- monoclinic BaSrAg4Pd2 in C2/m, no. 12, 2 + 2 superlattice: DFT-r2SCAN mean distance from Ba to its 13 nearest neighbours 3.433 Å, mean distance from Sr to its 13 nearest neighbours 3.348 Å